First-principles data

HSE06 hybrid DFT predicts that the zinc–gallium complex (Zn_Al–Ga_Al) in α-alumina in R-3c (spin-1 center in the +1 charge state, symmetry close to C1) (remark: HSE06, which gave the structure, may spread the hole too far) has a net unpaired spin on all aluminum atoms combined of -0.03 electrons, a net unpaired spin on all gallium atoms combined of 0.00 electrons, a net unpaired spin on all oxygen atoms combined of 1.89 electrons and a net unpaired spin on all zinc atoms combined of 0.15 electrons.